DFT results

[r²SCAN] YAuSi2 [P21/m]: Y 4d projected DOS at the Fermi level (states/eV per Y atom) = 0.26, Au 5d projected DOS at the Fermi level (states/eV per Au atom) = 0.034, Si 3p projected DOS at the Fermi level (states/eV per Si atom) = 0.091
[r²SCAN] In3MoTi4 [P4/mmm, No. 123]: Ti 3d projected DOS at the Fermi level (states/eV per Ti atom) = 0.87, Mo 4d projected DOS at the Fermi level (states/eV per Mo atom) = 0.40, In 5s projected DOS at the Fermi level (states/eV per In atom) = 0.010, In 5p projected DOS at the Fermi level (states/eV per In atom) = 0.14
[r²SCAN] AlSr2Ge [Amm2, No. 38]: Sr 4d projected DOS at the Fermi level (states/eV per Sr atom) = 0.34, Al 3p projected DOS at the Fermi level (states/eV per Al atom) = 0.49, Ge 4s projected DOS at the Fermi level (states/eV per Ge atom) = 0.001, Ge 4p projected DOS at the Fermi level (states/eV per Ge atom) = 0.18
[r²SCAN] ScNi3As2 [C2/m]: Sc 3d projected DOS at the Fermi level (states/eV per Sc atom) = 0.56, Ni 3d projected DOS at the Fermi level (states/eV per Ni atom) = 0.61, As 4s projected DOS at the Fermi level (states/eV per As atom) = 0.018, As 4p projected DOS at the Fermi level (states/eV per As atom) = 0.28
[r²SCAN+rVV10] VNaTe2 [C2/m, No. 12]: V 3d projected DOS at the Fermi level (states/eV per V atom) = 0.46, Te 5s projected DOS at the Fermi level (states/eV per Te atom) = 0.001, Te 5p projected DOS at the Fermi level (states/eV per Te atom) = 0.26
[r²SCAN] InTiCu2 [P63/mmc, No. 194]: Cu 3d projected DOS at the Fermi level (states/eV per Cu atom) = 0.080, Ti 3d projected DOS at the Fermi level (states/eV per Ti atom) = 1.08, In 5s projected DOS at the Fermi level (states/eV per In atom) = 0.013, In 5p projected DOS at the Fermi level (states/eV per In atom) = 0.26
[r²SCAN] Rh3Tb2Ge5 [Ibam, No. 72]: Tb 5d projected DOS at the Fermi level (states/eV per Tb atom) = 0.49, Rh 4d projected DOS at the Fermi level (states/eV per Rh atom) = 0.58, Ge 4s projected DOS at the Fermi level (states/eV per Ge atom) = 0.043, Ge 4p projected DOS at the Fermi level (states/eV per Ge atom) = 0.28
[r²SCAN] Cu3Pd3Mg2 [Pmmm, No. 47]: Pd 4d projected DOS at the Fermi level (states/eV per Pd atom) = 0.14, Cu 3d projected DOS at the Fermi level (states/eV per Cu atom) = 0.048
[r²SCAN] InY2Si2 [Pbam, No. 55]: Y 4d projected DOS at the Fermi level (states/eV per Y atom) = 0.41, In 5s projected DOS at the Fermi level (states/eV per In atom) = 0.12, In 5p projected DOS at the Fermi level (states/eV per In atom) = 0.18, Si 3p projected DOS at the Fermi level (states/eV per Si atom) = 0.13
[r²SCAN] WSc6Sb2 [P-62m, No. 189]: Sc 3d projected DOS at the Fermi level (states/eV per Sc atom) = 0.46, W 5d projected DOS at the Fermi level (states/eV per W atom) = 0.070, Sb 5s projected DOS at the Fermi level (states/eV per Sb atom) = 0.006, Sb 5p projected DOS at the Fermi level (states/eV per Sb atom) = 0.049
[r²SCAN] Hf2Co7 [Fmmm]: Hf 5d projected DOS at the Fermi level (states/eV per Hf atom) = 0.50, Co 3d projected DOS at the Fermi level (states/eV per Co atom) = 0.94
[r²SCAN] NbSnSe2 [P63/mmc, No. 194]: Sn 5s projected DOS at the Fermi level (states/eV per Sn atom) = 0.084, Sn 5p projected DOS at the Fermi level (states/eV per Sn atom) = 0.24, Nb 4d projected DOS at the Fermi level (states/eV per Nb atom) = 0.64, Se 4p projected DOS at the Fermi level (states/eV per Se atom) = 0.087
[r²SCAN] NiHoGe2 [Cmcm, No. 63]: Ho 5d projected DOS at the Fermi level (states/eV per Ho atom) = 0.44, Ni 3d projected DOS at the Fermi level (states/eV per Ni atom) = 0.44, Ge 4s projected DOS at the Fermi level (states/eV per Ge atom) = 0.055, Ge 4p projected DOS at the Fermi level (states/eV per Ge atom) = 0.21
[r²SCAN] TiIrGa5 [P4/mmm]: Ti 3d projected DOS at the Fermi level (states/eV per Ti atom) = 1.18, Ir 5d projected DOS at the Fermi level (states/eV per Ir atom) = 0.30, Ga 4s projected DOS at the Fermi level (states/eV per Ga atom) = 0.060, Ga 4p projected DOS at the Fermi level (states/eV per Ga atom) = 0.17
[r²SCAN] ZnAu2Y4 [R-3m, No. 166]: Y 4d projected DOS at the Fermi level (states/eV per Y atom) = 0.72, Au 5d projected DOS at the Fermi level (states/eV per Au atom) = 0.077, Zn 3d projected DOS at the Fermi level (states/eV per Zn atom) = 0.010
[r²SCAN] Au3Ag4Pt2 [P-1, No. 2]: Pt 5d projected DOS at the Fermi level (states/eV per Pt atom) = 0.38, Ag 4d projected DOS at the Fermi level (states/eV per Ag atom) = 0.055, Au 5d projected DOS at the Fermi level (states/eV per Au atom) = 0.094
[r²SCAN] BiO2 [I4/m]: Bi 6s projected DOS at the Fermi level (states/eV per Bi atom) = 0.33, Bi 6p projected DOS at the Fermi level (states/eV per Bi atom) = 0.043, O 2p projected DOS at the Fermi level (states/eV per O atom) = 0.43
[r²SCAN] Ni8As [I4/mmm, No. 139]: Ni 3d projected DOS at the Fermi level (states/eV per Ni atom) = 0.89, As 4s projected DOS at the Fermi level (states/eV per As atom) = 0.10, As 4p projected DOS at the Fermi level (states/eV per As atom) = 0.24
[r²SCAN] La5Ni2Au [I4/mcm]: La 5d projected DOS at the Fermi level (states/eV per La atom) = 0.98, La 4f projected DOS at the Fermi level (states/eV per La atom) = 0.11, Ni 3d projected DOS at the Fermi level (states/eV per Ni atom) = 0.30, Au 5d projected DOS at the Fermi level (states/eV per Au atom) = 0.079
[r²SCAN] SnFeMn2 [Imm2, No. 44]: Mn 3d projected DOS at the Fermi level (states/eV per Mn atom) = 0.42, Fe 3d projected DOS at the Fermi level (states/eV per Fe atom) = 0.62, Sn 5s projected DOS at the Fermi level (states/eV per Sn atom) = 0.015, Sn 5p projected DOS at the Fermi level (states/eV per Sn atom) = 0.28
[r²SCAN] Al3Ag2IrZrHf2 [Amm2, No. 38]: Hf 5d projected DOS at the Fermi level (states/eV per Hf atom) = 1.05, Zr 4d projected DOS at the Fermi level (states/eV per Zr atom) = 1.04, Ir 5d projected DOS at the Fermi level (states/eV per Ir atom) = 0.37, Ag 4d projected DOS at the Fermi level (states/eV per Ag atom) = 0.11, Al 3p projected DOS at the Fermi level (states/eV per Al atom) = 0.38
[r²SCAN] MnZr3 [Cmcm, No. 63]: Zr 4d projected DOS at the Fermi level (states/eV per Zr atom) = 1.06, Mn 3d projected DOS at the Fermi level (states/eV per Mn atom) = 0.54
[r²SCAN] CoFeZrSi2 [I-4m2, No. 119]: Zr 4d projected DOS at the Fermi level (states/eV per Zr atom) = 0.69, Fe 3d projected DOS at the Fermi level (states/eV per Fe atom) = 0.87, Co 3d projected DOS at the Fermi level (states/eV per Co atom) = 0.53, Si 3p projected DOS at the Fermi level (states/eV per Si atom) = 0.10
[r²SCAN] Ti6RuAl [C2/m]: Ti 3d projected DOS at the Fermi level (states/eV per Ti atom) = 1.00, Ru 4d projected DOS at the Fermi level (states/eV per Ru atom) = 0.22, Al 3p projected DOS at the Fermi level (states/eV per Al atom) = 0.29